Calculated properties

Pd4Au5 (space group Immm) was studied in EAM (force field), where its isotropic shear modulus μ (Hill approximation) equals 35.69 GPa, its Young's modulus (Voigt–Reuss–Hill average) equals 100.3 GPa, its Poisson's ratio (Voigt–Reuss–Hill average) equals 0.405, its longitudinal wave velocity of the polycrystalline aggregate equals 3.704 km s⁻¹, its speed of sound (shear waves, polycrystal) equals 1.480 km s⁻¹ and its elastic Debye temperature θ_D equals 198.2 K.
Within SOGGA, Ba2CuNi3P8 (space group P-4m2) is found to have an average volume per atom of 17.2 Å^3/atom.
the TaPd3 (100) surface (space group Pmmn) (t_film = 11.3 Å) was studied in HISS, where its D(E) averaged from about 0.2 eV below to about 0.2 eV above E_F equals 0.393 states/eV per atom.
Within SCAN+rVV10, Nb8Cu (space group Fmmm) is found to have a theoretical bandgap of 0.00 eV.
Within PBEsol+DMFT, Ag_Si in CaF2-type NiSi2 (1 of 16 replaced) is found to have a largest persistent d-electron local moment in the paramagnet of 0.030 μB and a max. d-shell μ_inst of 0.983 μB.
Rb4IrO4 (space group C2/m) was studied in GGA-PBEsol (remark: doubtful: the gap is so narrow that the bands may be inverted), where its effective mass of electrons equals 4.57 m₀.
the BaSe3 (001) surface (space group Cmcm) (t_film = 8.8 Å) was studied in LDA (remark: doubtful: it includes the strain energy of another functional's geometry), where its γ_surf equals 0.32 J/m2.
ZrPd2O6 (space group P-31m) was studied in SevenNet-l3i5 (machine-learned potential), where its second-order elastic constant C44 equals 97.22 GPa, its Poisson's ratio (Voigt–Reuss–Hill average) equals 0.324, its longitudinal wave velocity of the polycrystalline aggregate equals 6.796 km s⁻¹, its speed of sound (shear waves, polycrystal) equals 3.466 km s⁻¹ and its elastic Debye temperature θ_D equals 507.0 K.